crystal  space group  theory  minimum distance from K to its nearest neighbors [Å]  maximum distance from K to its first-shell neighbors [Å]
KLiSnS2  No. 12  hybrid DFT (HSE06)  3.174  3.654
CsK2Rb2F5  No. 12  DFT (r2SCAN)  2.651  2.799
K4H2ClBr  No. 10  DFT (r2SCAN)  2.915  3.201